formula & functional & smallest bond length between O of the adsorbate and Al of the surface [Å] & smallest bond length between C of the adsorbate and Al of the surface [Å] & intramolecular O–C bond length of the adsorbed species [Å] \\
\hline
CO2 adsorbed on Al-terminated Ni2Al3(10-11) & rev-vdW-DF2 & 1.90 & 2.03 & 1.31 \\